DFT results

[r²SCAN] amorphous In-Zn oxide (In:Zn = 1:5), Zn atom (bonded to 4 O; 3.69 Å from the defect) at an O vacancy holding one H (charge +1; as H on metal; the missing O was bonded to 4 Zn; nearest metals Zn at 1.9 Å, Zn at 2.0 Å, Zn at 2.0 Å, Zn at 2.6 Å and In at 3.0 Å) (remark: not checked against measurements; a learned potential made the glass; without the cell's charged background, about 0.2 eV higher per unit of positive charge; with the core hole its sign may differ): initial-state Zn 1s binding-energy shift (relative to its element's mean in the defect-free film) = 0.13 eV, initial-state Zn 1s binding-energy shift (relative to the same atom without the defect) = -0.08 eV